Computed values

When Nb2FeCo9 (space group P4/mmm) is calculated with DFT-r2SCAN, the L* is 84, the CIELAB red-green coordinate a* is 1, the CIE b* is 1 and the C*_ab is 1. We ran DFT-r2SCAN on Ce2Ir3Cu (space group R-3m) and found that its L* is 82, its CIELAB red-green coordinate a* is -2, its CIE b* is 0.00 and its C*_ab is 2. We ran DFT-r2SCAN on BaIrIn5 (space group P4/mmm) and found that its L* is 83, its CIELAB red-green coordinate a* is 1, its CIE b* is 8 and its C*_ab is 8. When Sr2PdPt3Ga4 (space group P-4m2) is calculated with DFT-r2SCAN, the L* is 83, the CIELAB red-green coordinate a* is -1, the CIE b* is 9 and the C*_ab is 9. When YbCd(OH)2Br2 (space group P3m1) is calculated with r2SCAN+rVV10, the L* is 41, the CIELAB red-green coordinate a* is -1, the CIE b* is 2 and the C*_ab is 2. We ran DFT-r2SCAN on La8Al2Si (space group C2/m) and found that its L* is 83, its CIELAB red-green coordinate a* is 0.00, its CIE b* is 1 and its C*_ab is 1. We ran DFT-r2SCAN on YMg2Ir (space group Cmcm) and found that its L* is 75, its CIELAB red-green coordinate a* is 1, its CIE b* is 0.00 and its C*_ab is 1. When CaHfPd6 (space group P4/mmm) is calculated with DFT-r2SCAN, the L* is 80, the CIELAB red-green coordinate a* is -5, the CIE b* is -1 and the C*_ab is 5. We ran DFT-r2SCAN on HoGa3 (space group P63/mmc) and found that its L* is 86, its CIELAB red-green coordinate a* is 1, its CIE b* is -1 and its C*_ab is 1. We ran DFT-r2SCAN on TiIrGa (space group P-62m) and found that its L* is 80, its CIELAB red-green coordinate a* is -2, its CIE b* is 2 and its C*_ab is 3. We ran DFT-r2SCAN on CaPd12B4 (space group Im-3) and found that its L* is 79, its CIELAB red-green coordinate a* is -1, its CIE b* is 15 and its C*_ab is 15. When SrAg4Si2 (space group Cmmm) is calculated with DFT-r2SCAN, the L* is 77, the CIELAB red-green coordinate a* is 0.00, the CIE b* is 2 and the C*_ab is 2. We ran DFT-r2SCAN on Sr2MgPt3Ga4 (space group P-4m2) and found that its L* is 83, its CIELAB red-green coordinate a* is 1, its CIE b* is 7 and its C*_ab is 7. We ran DFT-r2SCAN on Sc3Zr3PdTe2 (space group P-62m) and found that its L* is 75, its CIELAB red-green coordinate a* is 3, its CIE b* is 4 and its C*_ab is 5. We ran DFT-r2SCAN on YRh3SiB (space group P-6m2) and found that its L* is 83, its CIELAB red-green coordinate a* is -5, its CIE b* is 11 and its C*_ab is 12. When CeHf3N4 (space group R-3m) is calculated with DFT-r2SCAN, the L* is 86, the CIELAB red-green coordinate a* is -2, the CIE b* is 13 and the C*_ab is 13. We ran DFT-r2SCAN on La2MgP2 (space group P4/mbm) and found that its L* is 71, its CIELAB red-green coordinate a* is 3, its CIE b* is 7 and its C*_ab is 8. We ran DFT-r2SCAN on Ni4AgZn5 (space group P4/mmm) and found that its L* is 79, its CIELAB red-green coordinate a* is 2, its CIE b* is 15 and its C*_ab is 15. When Mg2Cu2Ge (space group C2/c) is calculated with DFT-r2SCAN, the L* is 80, the CIELAB red-green coordinate a* is 0.00, the CIE b* is -1 and the C*_ab is 1. We ran DFT-r2SCAN on SmPdCd (space group P-62m) and found that its L* is 77, its CIELAB red-green coordinate a* is -1, its CIE b* is 6 and its C*_ab is 6. We ran DFT-r2SCAN on LaMg5Ge2 (space group Immm) and found that its L* is 78, its CIELAB red-green coordinate a* is 3, its CIE b* is -3 and its C*_ab is 5. When Sr3Al2ZrO9 (space group P-3m1) is calculated with DFT-r2SCAN, the L* is 21, the CIELAB red-green coordinate a* is -4, the CIE b* is -11 and the C*_ab is 12. When SrCaCu2Zn2 (space group P-3m1) is calculated with DFT-r2SCAN, the L* is 86, the CIELAB red-green coordinate a* is 0.00, the CIE b* is 0.00 and the C*_ab is 0.00. When IrCuSn2 (space group P-3m1) is calculated with DFT-r2SCAN, the L* is 80, the CIELAB red-green coordinate a* is 1, the CIE b* is 0.00 and the C*_ab is 1. When SrPt2GaSn (space group P2_1/m) is calculated with DFT-r2SCAN, the L* is 83, the CIELAB red-green coordinate a* is 0.00, the CIE b* is 10 and the C*_ab is 10. We ran r2SCAN+rVV10 on NiAu2Sb6 (space group P-31m) and found that its L* is 87, its CIELAB red-green coordinate a* is 2, its CIE b* is 1 and its C*_ab is 3. We ran DFT-r2SCAN on WAl14 (space group P4_2/mnm) and found that its L* is 90, its CIELAB red-green coordinate a* is 0.00, its CIE b* is -1 and its C*_ab is 1. When LaPdSbH (space group P3m1) is calculated with DFT-r2SCAN, the L* is 65, the CIELAB red-green coordinate a* is -4, the CIE b* is -4 and the C*_ab is 6. We ran DFT-r2SCAN on Y3Pd4Si4 (space group Immm) and found that its L* is 75, its CIELAB red-green coordinate a* is 1, its CIE b* is 20 and its C*_ab is 20. We ran DFT-r2SCAN on Ti6TaIn (space group R-3m) and found that its L* is 75, its CIELAB red-green coordinate a* is 2, its CIE b* is 1 and its C*_ab is 3. When SrNi4GeP2 (space group P4/mmm) is calculated with DFT-r2SCAN, the L* is 81, the CIELAB red-green coordinate a* is -1, the CIE b* is 13 and the C*_ab is 13. When Y4SbAs2P (space group P2/m) is calculated with r2SCAN+rVV10, the L* is 66, the CIELAB red-green coordinate a* is 0.00, the CIE b* is 1 and the C*_ab is 1.